Q: What does r2SCAN+rVV10 give for Cu2Hg2SnO5 in C2/c?
A: The net moment is 0.0 μB per atom.

Q: What does DFT-r2SCAN give for alpha-SbO$_2$?
A: The net moment is 0.0 μB per atom.

Task: estimate the r2SCAN+U result for BaCr$_2$RuO$_6$ in Pnma, #62 (remark: the magnetic order is undecided).
Answer: net moment 0.0 μB per atom

Task: estimate the DFT-r2SCAN result for ZnAlN in Cmc2$_1$, #36.
Answer: net moment 0.0 μB per atom

Task: estimate the DFT-r2SCAN result for Ba$_2$Sr$_3$O$_5$ in Immm, #71.
Answer: net moment 0.0 μB per atom

Task: estimate the DFT-r2SCAN result for Hf$_2$Ni$_9$Ge in R3m, #160.
Answer: net moment 0.0 μB per atom

Task: estimate the DFT-r2SCAN result for RuCu in P2/m.
Answer: net moment 0.0 μB per atom

Q: What does r2SCAN+rVV10 give for ZrW$_2$O$_7$ in P6$_3$mc, #186?
A: The net moment is 0.0 μB per atom.

Q: What does DFT-r2SCAN give for BaV$_3$Au in C2/m, #12 (remark: the magnetic order is undecided)?
A: The net moment is 0.0 μB per atom.

Task: estimate the DFT-r2SCAN result for SrNb2O6 in P4/mmm.
Answer: net moment 0.0 μB per atom

Q: What does DFT-r2SCAN give for LaPtNbO$_6$ in P2$_1$/c, #14?
A: The net moment is 0.0 μB per atom.

Q: What does r2SCAN+rVV10 give for FeCrTe$_5$ in Cmcm, #63 (remark: the magnetic order is undecided)?
A: The net moment is 0.0 μB per atom.

Q: What does DFT-r2SCAN give for BaCO$_3$ in P$\bar{6}$c2, #188?
A: The net moment is 0.0 μB per atom.

Q: What does r2SCAN+rVV10 give for AgCuPO$_4$ in C2/m, #12?
A: The net moment is 0.0 μB per atom.

Q: What does r2SCAN+rVV10 give for Ni$_2$Cr$_2$Se$_5$ in P2$_1$/m, #11 (remark: the magnetic order is undecided)?
A: The net moment is 0.5 μB per atom.

Task: estimate the r2SCAN+rVV10 result for BiAuSc$_2$O$_6$ in Imma, #74.
Answer: net moment 0.0 μB per atom